{"compound": "gas-phase dissociative electron attachment e⁻ + Ga(EtCp)Me2 → GaMe2 + EtCp⁻", "method": "PBE0-D3(BJ)//ωB97X-D3(BJ)", "remark": "not checked against measurements", "thermochemical threshold energy at 0 K [eV]": 1.24}
{"compound": "Si2H6 adsorbed on Mo(110) precovered with 4.5 N(CH3)2 per nm²", "system": "1.12 nm² cell", "method": "optB88-vdW//rev-vdW-DF2", "remark": "the same calculation in rev-vdW-DF2 missed its lab check on clean surfaces; it may split as it lands", "adsorption energy (negative if bound) [eV]": -0.44}
{"compound": "cubic BAs", "space_group": "F-43m", "system": "vacancy on As's site, charge +1, no free-carrier scattering, 1e20 defects/cm³, 300 K, relaxation-time approximation", "method": "r²SCAN + T-matrix and Boltzmann transport", "remark": "this method missed its lab check on dopants that give free carriers; a lower structure may have been missed; this charge state may not be the stable one", "phonon frequency (below which 50% of the heat is carried) [THz]": 1.7, "phonon mean free path (below which 50% of the heat is carried) [nm]": 710}
{"compound": "Al0.83Sc0.17N:Lu (4.17 cat%), layered hexagonal structure with the layers fixed flat", "system": "stress-free, Al38Sc8Lu2N48 SQS supercell, one configuration", "method": "LDA", "remark": "not checked against measurements", "energy relative to the wurtzite phase [meV per formula unit]": 103.5}
{"compound": "interstitial H near the interface of Si3N4 on Si(001)", "system": "0.5 Å into the Si from interface 1, bonded to 1 N at charge +1, bonded to 1 Si at charge -1", "method": "HISS", "remark": "one site in one model; shallow levels aren't counted; its depth differs with its charge", "stable charge with the Fermi level at the VBM of Si [e]": 1, "stable charge with the Fermi level at the CBM of Si [e]": -1}
{"compound": "ion-pair production in the gas phase (e + ScCl3(PH3) → PH3⁺ + ScCl3⁻ + e)", "method": "r²SCAN-D4//ωB97X-D3(BJ)", "remark": "not checked against measurements", "thermochemical threshold energy at 0 K [eV]": 8.75}
{"compound": "AlMe3 adsorbed on amorphous InGaZnO4 with 6.9 OH per nm²", "system": "non-dissociative adsorption, θ = 0.86 nm⁻²", "method": "ωB97M-V//r²SCAN+rVV10", "remark": "not checked against measurements; one small patch, and a learned potential made the glass; the surface is metastable, as it has a lower form; at best metastable, as a reacted form is lower in r2SCAN+rVV10", "adsorption energy (against half a free Al2Me6 molecule) [eV]": -1.30}
{"compound": "atomistic model 2 of SiO2 on the (001) surface of silicon", "system": "O atom (bonded to 2 Si at 1.61 to 1.62 Å with an angle of 159°; 3.5 Å from the defect's centre; 0.2 Å into the Si from the interface) at a Si dangling bond (backed by three O) (charge 0; spin moment 1 μB; 2.6 Å into the amorphous SiO2 from the interface) in a stack", "method": "HSE06 ΔSCF", "remark": "atoms' shifts narrowly missed their lab check; one small model of the interface; the mean of any spin-split line", "core-level O 1s binding-energy shift (relative to the same atom without the defect) [eV]": 0.01}
{"compound": "bare rutile TiO2(110)", "system": "reaction SiMe3(NMe2) → SiMe3* + NMe2* (dissociative adsorption), surface cell area 1.15 nm²", "method": "r²SCAN+rVV10", "remark": "sensitive to the slab's thickness", "zero-point correction to the activation barrier (from the adsorbed state) [eV]": -0.03, "zero-point correction to the transition-state energy (relative to the separated reactants) [eV]": -0.05, "zero-point correction to the adsorption energy before reaction [eV]": -0.01, "zero-point correction to the reaction energy (from the separated reactants to the product) [eV]": 0.00}
{"compound": "gas-phase ligand-exchange TS for VOCl3 + BH3 → VH(O)Cl2 + BH2Cl", "system": "singlet pathway, elementary step 2 of 2", "method": "ωB97X-D3(BJ)", "B-Cl distance (bond that the reaction forms) [Å]": 1.89, "B-Cl Mayer bond order (bond that the reaction forms)": 0.86}
{"compound": "4H-SiC(11-20) that is otherwise covered with H", "system": "reaction C2H5* → H* + C2H4(g) (β-hydride elimination; the group's β H atom goes to the Si atom that bore the alkyl) at two bonded surface atoms (Si-C2H5 and C-H), surface cell area 1.07 nm²", "method": "r²SCAN+rVV10", "remark": "not checked against measurements", "reaction energy (to the separated products) [eV]": 1.52, "reaction energy (to the adsorbed products, before desorption) [eV]": 1.33, "desorption energy of the gaseous product [eV]": 0.20}
{"compound": "Pd diffusion along the Σ5 (310)[001] symmetric tilt grain boundary in fcc Au", "method": "RPBE", "remark": "the same calculation in r2SCAN missed its lab check; may depend on the cell's width", "segregation energy from its most stable site in bulk Au (negative if bound) [eV]": 0.03}
{"compound": "clean Ru(0001) surface", "system": "reaction C4H7O2* → C4H7O* + O* at a full inhibitor layer of butanoic acid (bound by nPrCOOH → C4H7O2* + ½ H2; 6.3 per nm²), 1.57 nm² surface unit cell", "method": "r²SCAN+rVV10", "remark": "this method missed its lab check on layers' densities and losses; the products may lie far above their lowest places", "reaction energy (to the adsorbed products) [eV]": 1.13}
{"compound": "C2/m β-Ga2O3 with 2.78% Cl-for-O substitution (1.6×10²¹ dopants per cm³)", "system": "neutral dopant in a periodic supercell, site coordinated by 3 Ga (1 tetrahedral), undoped r2SCAN lattice parameters, Cs site symmetry, without SOC", "method": "TASK on r²SCAN geometries", "remark": "the same calculation in HSE06 missed its lab check", "optical effective mass along a (undoped host with as many electrons in rigid bands) [m_e]": 0.517, "optical effective mass along b (undoped host with as many electrons in rigid bands) [m_e]": 0.482, "optical effective mass normal to a and b (undoped host with as many electrons in rigid bands) [m_e]": 0.480}
{"compound": "SiO2(101) (α-cristobalite) with a surface hydroxyl density of 4.9 nm⁻² in the form of single silanols", "system": "etch step (*O)3SiF + HF(g) + H2O(g) → (*O)2SiF2 + *OH + H2O(g) (HF breaking the Si-O back bond, with H2O as the proton's relay), surface unit cell of 1.63 nm²", "method": "r²SCAN+rVV10", "remark": "this method missed its lab check on barriers; a lower path may exist", "activation barrier (from the adsorbed state) [eV]": 1.26, "transition-state energy (relative to the separated reactants) [eV]": -0.07, "reverse barrier (from the adsorbed products) [eV]": 0.40}
{"compound": "Si–O scission (cluster: Si(CH3)(OH)2-OSi(OH)3, model for: low-k SiCOH, etchant: aq. HF with H3O⁺)", "system": "with 3 extra water molecules treated explicitly, 1 mol L⁻¹ preassembled etchant, via an associative pathway", "method": "LC-ωPBE-D3(BJ)/SMD//B3LYP-D4", "remark": "this method missed its lab check; the change with temperature is unreliable", "log10 of the Eyring rate per bond in s⁻¹ (80 °C, 1 mol/L of preassociated etchant)": 2.2}
{"compound": "NH2/NH-terminated β-Si3N4(0001) with 6.0 NH2 nm⁻² and 6.0 NH nm⁻²", "system": "Cl atom (bonded to Ta; accepting an H bond from N; one of 4 alike) of intact adsorbed TaCl5, adsorption density 0.67 nm⁻²", "method": "PBEsol ΔSCF on r²SCAN+rVV10 geometries", "remark": "not checked against measurements; a bond of the surface opens", "core-level Cl 2p3/2 binding-energy shift (relative to Cl bonded to Ta in gaseous TaCl5, 2.27 Å from its heavy neighbour) [eV]": -4.19}
{"compound": "gas-phase reaction SnH3Me → SnH2Me + H", "method": "a collision-limit estimate on r²SCAN-D4//PBE0-D3(BJ)", "remark": "not checked against measurements", "log10 of an upper bound on the high-pressure rate constant in s⁻¹ (200 °C)": -16.8, "log10 of an upper bound on the high-pressure rate constant in s⁻¹ (300 °C)": -10.8, "log10 of an upper bound on the high-pressure rate constant in s⁻¹ (400 °C)": -6.7}
{"compound": "free-standing (001) slab of polar orthorhombic (Pca21) Hf0.5Zr0.5O2 with 6 cation layers", "system": "polar axis c, Hf and Zr in alternate planes, with 1 × (O²⁻ added on the positive face and O²⁻ taken off on the negative face) per 26 Å² cell, faces named by its polarization as cut", "method": "r²SCAN+rVV10", "remark": "not checked against measurements; the film left that phase as it relaxed, and what it became depends on the search", "mean bond length of O bound to 2 cations (at the polarization's negative face) [Å]": 2.03, "mean Bader charge of O bound to 2 cations (at the polarization's negative face) [e]": -1.28, "mean bond length of O bound to 3 cations (at the polarization's negative face) [Å]": 2.05, "mean Bader charge of O bound to 3 cations (at the polarization's negative face) [e]": -1.27, "mean bond length of O bound to 4 cations (at the polarization's negative face) [Å]": 2.24, "mean Bader charge of O bound to 4 cations (at the polarization's negative face) [e]": -1.37}
{"compound": "an adlayer of CO on Al/Sc-terminated Al3Sc(111)", "system": "1.16 nm² cell", "method": "optB88-vdW//rev-vdW-DF2", "remark": "not checked against measurements", "mean adsorption energy per adsorbate (negative if bound) (3.4 per nm²) [eV]": -1.17, "mean adsorption energy per adsorbate (negative if bound) (5.2 per nm²) [eV]": -1.09, "mean adsorption energy per adsorbate (negative if bound) (6.9 per nm²) [eV]": -1.01, "mean adsorption energy per adsorbate (negative if bound) (8.6 per nm²) [eV]": -0.93, "mean adsorption energy per adsorbate (negative if bound) (10.3 per nm²) [eV]": -0.88}
{"compound": "dimerized Si(100)-(2×1) slab with one Si–NH2 and one Si–H bond per dimer (all Si–NH2 on the same side of the row)", "system": "loss peak (mostly the Si-H stretch of SiH bonded to three Si) in the infrared difference spectrum (after less before, reacting groups only, field normal to the surface, 20 cm-1 line width) of the step N-H* + HfCl4 → N-HfCl3* + HCl, 1.2 nm² supercell", "method": "r²SCAN+rVV10", "remark": "not checked against measurements; this method's intensities are noisy on Si and Ge, and weak ones by twofold or more; the product may have lower forms", "infrared intensity lost (per cell, as that of one line of the same height) [km/mol]": 66}
{"compound": "reaction Ta((CH3)3CNH)(NH)* → Ta((CH3)3CNH2)N* on N-terminated ε-TaN(10-11)", "method": "r²SCAN+rVV10//rev-vdW-DF2", "remark": "this method puts whole depositions too far uphill", "reaction energy (each species adsorbed separately) [eV]": 0.45}
{"compound": "gas-phase dissociative ionization e⁻ + AlMeBr2 → AlBr2 + CH3⁺ + 2 e⁻", "method": "PBE0-D3(BJ)//ωB97X-D3(BJ)", "remark": "not checked against measurements", "thermochemical threshold energy at 0 K [eV]": 13.35}
{"compound": "aqueous cleavage of the Si-C bond of Si(OH)3-CH=CH2 (a cluster model of a low-k film, as made or after a plasma) by water", "system": "3 additional explicit water molecules, pure water, direct pathway without an adduct, not the lowest path found", "method": "LC-ωPBE-D3(BJ)/SMD//B3LYP-D4", "remark": "this method missed its lab check", "Gibbs energy barrier at 25 °C (largest rise from the reactants or any minimum reached first) [kJ/mol]": 174.2}